First-principles data

1. GeSi (space group R-3m, #166), substitutional Al on the Si site (AlSi), -1% (0001) biaxial strain ({111} of the parent cubic lattice), 25% Al-doped: DFT (PBEsol) lattice constant a 3.893 Å, lattice constant c 19.83 Å, mean distance from the doped site to its 4 nearest neighbours 2.482 Å, change in volume per atom 3.142 %
2. CNTi2 (space group R-3m, #166): DFT (LDA) formation energy -1.58 eV/atom
3. ZrTiNbN3 (space group Imm2), neutral Zr-on-Ti antisite, 30-atom cell: DFT (PBEsol) mean outward shift of the defect site's first shell of neighbours 0.061 Å, largest shift of a host atom 0.064 Å
4. CoNiSi4 (11-20) (space group R-3m, #166), 3.8 Å thick film: DFT (PBE) (remark: doubtful) density of states within about 0.2 eV of the Fermi level 0.506 states/eV per atom
5. Pb5SSe2Te2 (010) (space group R3m, #160), 4.4 Å thick film: DFT (PBEsol) surface energy 0.26 J/m2
6. Ti5S8 (space group C2/m), Cl substituting for S (site 2 of 3), 1 in 16: DFT (PBEsol) lattice constant a 11.48 Å, lattice constant b 6.757 Å, lattice constant c 8.121 Å, mean distance from the doped site to its 4 nearest neighbours 2.557 Å, change in volume per atom 0.631 %
7. NiAlO3 (space group R-3): DFT (PBEsol) volume 8.8 Å³/atom
8. C5Si4Sn (space group P3m1, #156): DFT (PBEsol) lattice constant a 3.178 Å, lattice constant c 13.08 Å